DFT results

crystal; symmetry; method; formation enthalpy [eV atom⁻¹]
V4WMo3O22; No. 9; DFT (r2SCAN); -2.27
Mg5O4Te; No. 5; HSEsol; -2.04